Calculated properties

Y3TaSe7 [Cmcm] by MACE-MPA-0 (machine-learned potential) -> shear modulus (Hill average) 13.68 GPa, Young's modulus (Hill average) 37.76 GPa, Poisson's ratio (Hill average) 0.380, longitudinal speed of sound in a polycrystal 3.514 km/s, transverse speed of sound in a polycrystal 1.547 km/s, elastic Debye temperature 174.6 K
Ba2BiSbO2Te3 [Cm] by PBEsol (remark: doubtful) -> hole mass (harmonic mean over directions) 0.274 m_e
Rh3Pb2S2 [R-3m], +0.8% biaxial strain in the (0001) plane by rVV10+SOC -> density of states within about 0.2 eV of the Fermi level 0.579 states/eV per atom
NaOH [R3m] by PBEsol (remark: doubtful) -> mean distance to the nearest neighbour 1.389 Å